## CaPa(PO<sub>4</sub>)<sub>2</sub> [P-1, #2]
r2SCAN meta-GGA results
hole effective mass m<sub>h</sub>* at 19° from [010]: 41 m_0

## Y4CoAg [F-43m]
r2SCAN meta-GGA results
optical dielectric constant (real part, 633 nm): -2.2
ε<sub>2</sub> at 633 nm: 23

## KCuHgCl<sub>5</sub> [C2/c, #15]
r2SCAN+U+rVV10 results
average QTAIM atomic volume of K: 21.4 Å3
average QTAIM atomic volume of Cu: 13.6 Å3
average QTAIM atomic volume of Hg: 20.1 Å3
average QTAIM atomic volume of Cl: 31.1 Å3

## Sr<sub>3</sub>Pd<sub>2</sub>As<sub>3</sub> [Cmcm, #63]
r2SCAN+rVV10 results
interband ε<sub>2</sub> at 0.5 eV: 17
interband ε<sub>2</sub> at 0.75 eV: 5.3
interband ε<sub>2</sub> at 1 eV: 4.5
interband ε<sub>2</sub> at 1.25 eV: 5.2
interband ε<sub>2</sub> at 1.5 eV: 6.4
interband ε<sub>2</sub> at 2 eV: 11

## PaTcPO [P4/nmm, #129]
r2SCAN meta-GGA results
formation energy: -2.03 eV atom⁻¹

## PtAuF<sub>6</sub> [C2/c, #15]
r2SCAN meta-GGA results
n(Pt 5d) per atom summed over filled states: 7.4
occupied Pt 5d band center relative to the valence band maximum: -3.66 eV
n(Au 5d) per atom summed over filled states: 9.2
occupied Au 5d band center relative to the valence band maximum: -2.21 eV
n(F 2p) per atom summed over filled states: 5.5
occupied F 2p band center relative to the valence band maximum: -4.02 eV

## C<sub>8</sub>H<sub>12</sub>O<sub>2</sub> [P2<sub>1</sub>/c, #14]
r2SCAN+rVV10 shifted to the HSE06 gap results
static refractive index n(0): 1.63
electronic contribution to the dielectric constant: 2.64
refractive index n (λ = 589 nm): 1.64
optical birefringence (λ → ∞): 0.026
refractive-index anisotropy at 589 nm: 0.027
V<sub>d</sub>: 76

## YCu<sub>8</sub>Ga<sub>4</sub> [I4/mmm, #139]
r2SCAN meta-GGA results
unscreened Drude ħω_p: 4.92 eV
smallest principal Drude plasma energy ħω_p: 4.67 eV
lowest plasmon energy: 14.19 eV
quasi-static Q<sub>LSPR</sub> (−ε<sub>1</sub>/ε<sub>2</sub>) at 633 nm: 0.70
opaque-surface solar absorptance α<sub>sol</sub>: 32 %
luminous transmittance of a 10 nm thick film: 27 %